With RPA@r2SCAN, we obtain for Ti2InGa [#123] a formation energy of -0.4 eV per atom.